{"compound": "CsErO2", "space_group": "P63/mmc", "method": "full matrix elements in PBEsol, on HSE06's bands", "electron mobility calculated with full electron–phonon matrix elements [cm² V⁻¹ s⁻¹]": 53}
{"compound": "monoclinic Ag₂CdSiTeS₃", "space_group": "Cm, #8", "method": "full matrix elements in PBEsol, on HSE06's bands", "electron mobility calculated with full electron–phonon matrix elements [cm² V⁻¹ s⁻¹]": 390, "μh from full matrix elements [cm² V⁻¹ s⁻¹]": 21}
{"compound": "2H-SnS2", "space_group": "P-3m1", "method": "full matrix elements in PBEsol, on HSE06's bands", "electron mobility calculated with full electron–phonon matrix elements [cm² V⁻¹ s⁻¹]": 53}
{"compound": "Sr3Ga2As4", "space_group": "C2/c", "system": "carriers: electrons", "method": "full matrix elements in PBEsol, on HSE06's bands", "remark": "not converged", "electron mobility calculated with full electron–phonon matrix elements [cm² V⁻¹ s⁻¹]": 120}
{"compound": "rhombohedral platinum(IV) sulfide", "space_group": "R3̄m, #166", "system": "carriers: electrons", "method": "full matrix elements in PBEsol, on HSE06's bands", "electron mobility calculated with full electron–phonon matrix elements [cm² V⁻¹ s⁻¹]": 150}
{"compound": "Ca2Ge3O8", "space_group": "C2/m", "method": "full matrix elements in PBEsol, on HSE06's bands", "electron mobility calculated with full electron–phonon matrix elements [cm² V⁻¹ s⁻¹]": 160}
{"compound": "AgAl3As2Se2", "space_group": "P-4m2", "method": "full matrix elements in PBEsol, on HSE06's bands", "electron mobility calculated with full electron–phonon matrix elements [cm² V⁻¹ s⁻¹]": 890, "μh from full matrix elements [cm² V⁻¹ s⁻¹]": 59}
{"compound": "tetragonal Bi₂OSe₂", "space_group": "P4/nmm, #129", "method": "full matrix elements in PBEsol, on HSE06's bands", "electron mobility calculated with full electron–phonon matrix elements [cm² V⁻¹ s⁻¹]": 430}
{"compound": "monoclinic Ag₂CdSiSeS₃", "space_group": "Cm, #8", "method": "full matrix elements in PBEsol, on HSE06's bands", "electron mobility calculated with full electron–phonon matrix elements [cm² V⁻¹ s⁻¹]": 330}
{"compound": "tetragonal Zn₄O₃Se", "space_group": "I4̄2m, #121", "method": "full matrix elements in PBEsol, on HSE06's bands", "electron mobility calculated with full electron–phonon matrix elements [cm² V⁻¹ s⁻¹]": 630}
{"compound": "tetragonal Cd₂SiS₄", "space_group": "I4̄, #82", "system": "carriers: both", "method": "full matrix elements in PBEsol, on HSE06's bands", "electron mobility calculated with full electron–phonon matrix elements [cm² V⁻¹ s⁻¹]": 190, "μh from full matrix elements [cm² V⁻¹ s⁻¹]": 13}
{"compound": "monoclinic Cu₂ZnSiTe₂S₂", "space_group": "C2, #5", "method": "full matrix elements in PBEsol, on HSE06's bands", "electron mobility calculated with full electron–phonon matrix elements [cm² V⁻¹ s⁻¹]": 940}